DFT results

Task: estimate the DFT-r2SCAN result for rhombohedral Sc$_4$ZnAl$_3$ (R-3m).
Answer: shear modulus of elasticity 48 GPa and Young's modulus 121 GPa

Q: What does DFT-r2SCAN give for tetragonal TiV$_2$N (P4/nmm)?
A: The shear modulus of elasticity is 94 GPa and the Young's modulus is 244 GPa.

Q: What does DFT-r2SCAN give for Sr2BeO3 (Cmce)?
A: The shear modulus of elasticity is 56 GPa and the Young's modulus is 144 GPa.

Task: estimate the DFT-r2SCAN result for monoclinic (CH$_8$N$_5$)(C$_4$N$_5$) (P2$_1$).
Answer: shear modulus of elasticity 4 GPa and Young's modulus 11 GPa

Task: estimate the r2SCAN+U result for cubic Sm$_2$V$_2$O$_7$ (Fd-3m).
Answer: shear modulus of elasticity 88 GPa and Young's modulus 230 GPa

Q: What does DFT-r2SCAN give for trigonal Cr$_2$Te$_3$ (P-31c)?
A: The shear modulus of elasticity is 29 GPa and the Young's modulus is 71 GPa.

Q: What does DFT-r2SCAN give for CuMn2S4 (Fd-3m)?
A: The shear modulus of elasticity is 32 GPa and the Young's modulus is 85 GPa.

Task: estimate the r2SCAN+rVV10 result for orthorhombic Ba$_2$ZnSe$_3$ (Pnma).
Answer: shear modulus of elasticity 24 GPa and Young's modulus 61 GPa

Q: What does DFT-r2SCAN give for Ca5GeSi2 (I4/mcm)?
A: The shear modulus of elasticity is 31 GPa and the Young's modulus is 75 GPa.

Q: What does DFT-r2SCAN give for monoclinic Cu$_2$HgSiTeS$_3$ (Cm)?
A: The shear modulus of elasticity is 27 GPa and the Young's modulus is 71 GPa.

Task: estimate the DFT-r2SCAN result for monoclinic Nb$_2$VC$_3$ (C2/m).
Answer: shear modulus of elasticity 202 GPa and Young's modulus 490 GPa

Q: What does r2SCAN+rVV10 give for SrMgIn2 (Pnma)?
A: The shear modulus of elasticity is 27 GPa and the Young's modulus is 67 GPa.

Q: What does r2SCAN+rVV10 give for trigonal Ti$_3$Se$_2$S$_4$ (P3m1)?
A: The shear modulus of elasticity is 28 GPa and the Young's modulus is 67 GPa.

Q: What does DFT-r2SCAN give for monoclinic Hf$_5$TiC$_5$ (C2/m)?
A: The shear modulus of elasticity is 156 GPa and the Young's modulus is 378 GPa.

Q: What does DFT-r2SCAN give for monoclinic La$_2$RhAu (P2$_1$/m)?
A: The shear modulus of elasticity is 18 GPa and the Young's modulus is 49 GPa.

Task: estimate the r2SCAN+U result for orthorhombic CuMnVO$_4$ (Cmcm).
Answer: shear modulus of elasticity 43 GPa and Young's modulus 116 GPa

Task: estimate the DFT-r2SCAN result for orthorhombic Ti$_3$CAs (Cmcm).
Answer: shear modulus of elasticity 112 GPa and Young's modulus 277 GPa

Q: What does r2SCAN+rVV10 give for Tl2MnSnSe4 (I-42m)?
A: The shear modulus of elasticity is 16 GPa and the Young's modulus is 41 GPa.

Task: estimate the DFT-PBEsol result for tetragonal Ti$_4$MoTe$_4$ (I4/m).
Answer: shear modulus of elasticity 46 GPa and Young's modulus 115 GPa

Task: estimate the DFT-r2SCAN result for Mn2FeB2 (P4/mbm).
Answer: shear modulus of elasticity 164 GPa and Young's modulus 394 GPa

Task: estimate the r2SCAN+rVV10 result for half-Heusler YNiBi.
Answer: shear modulus of elasticity 57 GPa and Young's modulus 141 GPa

Task: estimate the DFT-PBEsol result for TiNi6Ga (P4/mmm).
Answer: shear modulus of elasticity 93 GPa and Young's modulus 244 GPa

Task: estimate the r2SCAN+rVV10 result for L12 Fe$_3$Ge.
Answer: shear modulus of elasticity 77 GPa and Young's modulus 201 GPa

Q: What does DFT-r2SCAN give for PtSnTe (Pca21)?
A: The shear modulus of elasticity is 60 GPa and the Young's modulus is 152 GPa.

Task: estimate the r2SCAN+rVV10 result for SbAsSe3 (Pnma).
Answer: shear modulus of elasticity 17 GPa and Young's modulus 43 GPa

Q: What does DFT-r2SCAN give for monoclinic Hf$_2$O(AsO$_4$)$_2$ (C2/m)?
A: The shear modulus of elasticity is 45 GPa and the Young's modulus is 115 GPa.

Q: What does DFT-r2SCAN give for NdAsO4 (I41/a)?
A: The shear modulus of elasticity is 64 GPa and the Young's modulus is 169 GPa.

Q: What does DFT-PBEsol give for tetragonal CsCu$_4$Se$_3$ (P4/mmm)?
A: The shear modulus of elasticity is 17 GPa and the Young's modulus is 46 GPa.

Q: What does DFT-r2SCAN give for CrMoO4 (Cmmm)?
A: The shear modulus of elasticity is 124 GPa and the Young's modulus is 318 GPa.

Q: What does DFT-r2SCAN give for TiNiP2 (Pnma)?
A: The shear modulus of elasticity is 95 GPa and the Young's modulus is 236 GPa.

Q: What does DFT-r2SCAN give for HfNbPt6 (P63/mmc)?
A: The shear modulus of elasticity is 111 GPa and the Young's modulus is 293 GPa.

Task: estimate the DFT-r2SCAN result for tetragonal ordered Mg$_{0.25}$Cd$_{0.25}$Zn$_{0.5}$Se (I-42m).
Answer: shear modulus of elasticity 22 GPa and Young's modulus 58 GPa